First-principles data

| crystal | space group | system | method | remark | result |
|---|---|---|---|---|---|
| monoclinic HfO$_2$ | - | Ag in an interstitial position, M$_{tot}$ = 0 μ_B at q = +1, M$_{tot}$ = 1 μ_B at q = 0 | DD-r²SCAN + one-dimensional multiphonon theory with HSE06 coupling | one charge is never the lowest (negative U); from an extrapolated curve; near or past the s-wave limit, so it only shows fast capture; such values missed their lab check badly, and real capture can be far faster | direct nonradiative multiphonon electron capture cross section at T = 300 K, initial charge state +1 1e-12 cm² |
| 4H-SiC | - | native C interstitial, M$_{tot}$ = 1 μ_B at q = +1, M$_{tot}$ = 2 μ_B at q = 0 | HISS + one-dimensional multiphonon theory with HSE06 coupling | the spin is unsure; other routes probably dominate; depends on where the coupling is taken; such values missed their lab check badly, and real capture can be far faster | σ$_p$(T = 300 K) for direct multiphonon capture of a hole at a defect of charge 0 1.3e-20 cm² |
| α-Al$_2$O$_3$ | R$\bar{3}$c, #167 | Ca atom occupying an Al lattice site, M$_{tot}$ = 2 μ_B at q = +1, M$_{tot}$ = 1 μ_B at q = 0 | DD-r²SCAN + one-dimensional multiphonon theory with HSE06 coupling | from an extrapolated curve; such values missed their lab check badly, and real capture can be far faster | σ$_p$(T = 300 K) for direct multiphonon capture of a hole at a defect of charge 0 1.4e-14 cm² |
| InGaZnO$_4$ | P2/m, #10 | P atom occupying an O lattice site, cation-ordered structure, O site coordinated by 2 Ga + 2 Zn, average distance 2.03 Å, total magnetic moment 1 μB for q = 0 and 0 μB for q = -1, metastable configuration for q = -1 | HISS + one-dimensional multiphonon theory with HSE06 coupling | one charge is never the lowest (negative U); such values missed their lab check badly, and real capture can be far faster | direct nonradiative multiphonon electron capture cross section at T = 300 K, initial charge state 0 1.5e-15 cm² |
| monoclinic ZrO$_2$ | - | Al atom occupying a Zr lattice site, M$_{tot}$ = 1 μ_B at q = 0, M$_{tot}$ = 0 μ_B at q = -1 | r²SCAN + one-dimensional multiphonon theory with HSE06 coupling | the same atoms are lower as another defect; the host also self-traps holes; from an extrapolated curve; near or past the s-wave limit, so it only shows fast capture; such values missed their lab check badly, and real capture can be far faster | σ$_p$(T = 300 K) for direct multiphonon capture of a hole at a defect of charge -1 7.2e-14 cm² |
| zinc-blende SiGe | - | Mn atom occupying a Si lattice site, ordered compound, not a random alloy, M$_{tot}$(q = +1) = 2 μB, M$_{tot}$(q = 0) = 3 μB | DD-r²SCAN + one-dimensional multiphonon theory with HSE06 coupling | may be a broken-symmetry spin state; the carrier changes its orbital on the way; from an extrapolated curve; such values missed their lab check badly, and real capture can be far faster | σ$_p$(T = 300 K) for direct multiphonon capture of a hole at a defect of charge 0 3.1e-15 cm² |
| α-quartz SiO$_2$ | P3$_2$21, #154 | missing O atom neighboring a P atom occupying a Si lattice site, total magnetic moment 1 μB for q = 0 and 0 μB for q = -1, metastable configuration at q = -1 | HISS + one-dimensional multiphonon theory with HSE06 coupling | such values missed their lab check badly, and real capture can be far faster | direct nonradiative multiphonon electron capture cross section at T = 300 K, initial charge state 0 2.5e-15 cm² |
| beta-Si$_3$N$_4$ | P6$_3$/m, #176 | Ir in an interstitial position, M$_{tot}$ = 2 μ_B at q = +1, M$_{tot}$ = 1 μ_B at q = 0 | r²SCAN + one-dimensional multiphonon theory with HSE06 coupling | from an extrapolated curve; depends on where the coupling is taken; such values missed their lab check badly, and real capture can be far faster | σ$_p$(T = 300 K) for direct multiphonon capture of a hole at a defect of charge 0 2.4e-16 cm² |